Calculated properties

- Nb3Te2 (#139), nanosheet, 1 ML: r2SCAN+D3(BJ) workfunction 3.8 eV
- Ti5Ru4Rh (P4/mmm), (110) surface, 6.5 Å film: HSE06 hybrid DFT workfunction 4.6 eV
- (001)-oriented HfCrP surface (#62), 14.9-Å-thick slab: r2SCAN meta-GGA (remark: doubtful) workfunction 3.9 eV
- (10-10)-oriented InBiO2 surface (#194), 8.7-Å-thick slab: r2SCAN meta-GGA (remark: doubtful) workfunction 4.2 eV
- Sr2Ni3 (P-3m1), (10-10) surface, 10.5 Å film: r2SCAN+rVV10 (remark: doubtful: the cells may be in different spin or electronic states, so their differences needn't come from the stated change) workfunction 3.0 eV
- Zr5TiZn6 (Cmmm), (010) surface, 6.9 Å film: r2SCAN meta-GGA workfunction 4.0 eV
- (100)-oriented LaPtAuSi2 surface (#129), 8.6-Å-thick slab: r2SCAN meta-GGA workfunction 4.1 eV
- (001)-oriented arsenopyrite-type IrN2 surface, 9.3-Å-thick slab: r2SCAN meta-GGA workfunction 5.1 eV
- (001)-oriented PuSb surface (#225), 9.2-Å-thick slab: mTASK workfunction 3.5 eV
- (100)-oriented Mg2ScZn surface (#139), 9.0-Å-thick slab: SOGGA workfunction 3.7 eV
- IrSb (P63/mmc), (11-20) surface, 6.0 Å film: r2SCAN+SOC workfunction 4.9 eV
- (110)-oriented RuNi4Al5 surface (#123), 8.2-Å-thick slab: r2SCAN meta-GGA workfunction 4.8 eV